Task: estimate the r2SCAN+D3(BJ) result for IBr3 in P-1 (at 1 GPa).
Answer: average volume per atom 32.5 Å³/atom